* Sc2TiCu3 [Cmmm]: r2SCAN net magnetic moment μ 0.2 Bohr magnetons per atom
* Ba4Pt [Pm-3m]: PBEsol (remark: without LO-TO splitting) highest Γ-point phonon frequency 98 cm⁻¹
* Re3FeB4 [Pm]: PBEsol net magnetic moment μ 0.2 Bohr magnetons per atom
* YSc2In3S6 [C2/m]: HSE06 enthalpy of formation -1.5 eV atom⁻¹